Simulation summary

crystal & space group & case & theory & remark & result \\
\hline
dissociative attachment of a free electron to TiCl₂(NH₃) (gas phase, products TiCl(NH₃)⁻ and Cl) & - & - & r2SCAN-D4//ωB97X-D3(BJ) & not checked against measurements & 0 K thermochemical threshold energy 4.50 eV \\
α-cristobalite SiO₂(101) slab with single (Q3) silanols at a coverage of 4.9 nm⁻² & - & surface O atom (bonded to Si, and to Si of the adsorbate; level with the adsorbate-free surface's top heavy atom) beside the adsorbed product of the step O-SiMe2(NMe2)* + O3 → O-SiMe(NMe2)(CH2-OOOH)* (earlier: SiMe2(NMe2)2 binds at O-H and loses NMe2 as HNMe2), areal coverage of 0.61 per square nanometer & r2SCAN ΔSCF on r2SCAN+rVV10 geometries & its lab check passed, but had no case like this; the product may have lower forms & binding energy E_b of the oxygen 1s level with respect to the vacuum level of the surface without adsorbates (calibrated to one measured line) 537.81 eV; O 1s binding energy shift relative to the substrate peak -0.17 eV; initial-state contribution to the O 1s core-level shift relative to the substrate peak -0.08 eV; relaxation contribution to the O 1s chemical shift with respect to the substrate peak -0.09 eV \\
diamond cubic Si & Fd3̄m, cubic & complex formed by the chromium interstitial and a substitutional boron atom (Crᵢ–B_Si), charge 0, spin 5/2, about C3v symmetry, nucleus: Si with 4 Si at 2.34 to 2.46 Å and 1 Cr at 2.48 Å, 2.48 Å from the atom with the most spin, mean of 3 alike & PBEsol on HSE06 geometries & - & Voronoi atomic spin population ρ 0.146 electrons \\
InGaZnO₄ quenched into the amorphous state at 270 K ps⁻¹ & - & Zn atom (bonded to 4 O; to 5 O without the defect; 3.71 Å from the defect) at an O vacancy (charge 0; the missing O was bonded to 1 In, 1 Ga and 1 Zn; nearest metals Zn at 1.3 Å, Ga at 2.0 Å, In at 2.4 Å, Ga at 3.2 Å and Ga at 3.5 Å) & LAK on r2SCAN geometries & such values missed their lab check; a learned potential made the glass & C_Q (e²qQ/h) of ⁶⁷Zn -19.3 MHz \\
the gas-phase protolysis SiHCl3 + HI → SiHCl2I + HCl & - & - & ωB97M-V//ωB97X-D3(BJ) & - & Eckart tunneling coefficient of the highest-lying transition state at 100 °C 1.1; Eckart tunneling coefficient of the highest-lying transition state at 200 °C 1.1; Eckart tunneling coefficient of the highest-lying transition state at 300 °C 1; Eckart tunneling coefficient of the highest-lying transition state at 400 °C 1 \\
Ti adatom on (001)-oriented C49 TiSi₂ with a mixed Si/Ti outermost layer & - & ideal bulk termination & DFT (PBEsol) & the same calculation in r2SCAN missed its lab check on pure metals' adatoms; its lowest form is Ti on Si's site plus Si adatom; a lower path may exist; uses lower magnetic states in which it wasn't relaxed; this ideal face wouldn't be stable in equilibrium & migration energy perpendicular to [100] 2.49 eV; total activation energy of diffusion (E_form + E_mig), direction perpendicular to [100], stoichiometric crystal at 300 °C 4.12 eV; transition-state energy relative to the unreconstructed defect for migration perpendicular to [100] 1.94 eV \\
AlN(101̄0)-supported W_6 cluster (bare support) & - & lowest-energy geometry found, no chemical reaction with the support & r2SCAN+rVV10 & this method missed its lab check; a larger cell may hold a lower, longer shape; the flat form isn't level & binding energy per atom relative to isolated adatoms (positive = bound) 2.47 eV; energy required to detach a single atom from the cluster onto the bare surface as an isolated adatom 3.43 eV; formation energy per atom with respect to bulk metal 2.60 eV; binding energy per atom relative to free atoms (positive = bound) 5.75 eV; fragmentation energy into adsorbed clusters of 4 and 2 atoms 3.77 eV; fragmentation energy into adsorbed clusters of 3 and 3 atoms 3.64 eV \\
hydroxylated monoclinic ZrO₂(1̄11) surface (4.5 bridging OH/nm²) & - & F atom (in C2F3O2; bonded to C, and to Zr of the surface) of reacted CF3COOH (split into C2F3O2 (on Zr) and H (on O)), areal coverage of 0.75 per square nanometer & r2SCAN+rVV10 & other products may be lower & F-C bond distance 1.38 Å; r(F_ads–Zr_surf) 2.59 Å; perpendicular height above the outermost heavy atom of the adsorbate-free substrate 0.9 Å \\
hcp Os twin boundary with twin plane (213̄4) & - & - & DFT (r2SCAN) & - & shortest Os–Os interatomic distance 2.46 Å \\
O in-diffusion at Al/Ni-terminated NiAl(110) & - & O coverage 10.0 nm⁻² (7 per cell), least strongly bound atom, lowest-energy subsurface site at depth ≤ 2.15 Å → lowest-energy site at depth 2.15–4.3 Å, others stay on the surface & RPBE on rescaled rev-vdW-DF2 geometries & not checked against measurements & overall activation energy (no ZPE) 1.37 eV \\
gaseous InEtCl2⁺ & - & doublet, cation of: dichloro(ethyl)indium & ωB97X-D3(BJ) & - & energy of zero-point vibrations 1.773 eV \\
C15 Mo₂Zr & - & (111)-oriented single crystal, current in the (111) plane at 90° to [101̄], completely diffuse boundary scattering at the surfaces & r2SCAN + a Boltzmann size-effect model & not checked against measurements; its bulk resistivity comes from a calculation that missed its lab check & ρ(295 K) of a square wire, w = h = 5 nm 36.8 μΩ cm; ρ(295 K) of a square wire, w = h = 10 nm 24.5 μΩ cm; ρ(295 K) of a square wire, w = h = 20 nm 18.4 μΩ cm \\